First-principles data

Within r²SCAN, Ba2MgPd3Sn4 in P-4m2 is found to have a mean Ba Bader volume of 26.9 Å3, a mean Mg Bader volume of 7.7 Å3, a mean Pd Bader volume of 25.2 Å3 and a mean Sn Bader volume of 29.1 Å3.
Within r2SCAN + SOC, LaMn<sub>4</sub>O(BO<sub>3</sub>)<sub>3</sub> in Cm is found to have a magnetic anisotropy constant K of 0.18 MJ/m³ and a MCA energy of 0.059 meV per magnetic atom.
Rb<sub>2</sub>Y<sub>2</sub>NpO<sub>6</sub> in C2/m was studied in r2SCAN shifted to the HSE06 gap, where its refractive index at 589 nm normal to the ab plane equals 1.71, its refractive index at 589 nm in a direction 4° from the a axis equals 1.82 and its refractive index at 589 nm in a direction 3° from the b axis equals 1.82.
Within r²SCAN, Ca<sub>5</sub>YPt<sub>6</sub> in Cmmm is found to have an electric field gradient (EFG) V<sub>zz</sub> at yttrium nuclei of 0.46 ×10²¹ V/m² and a η<sub>Q</sub>(Y) of 0.87.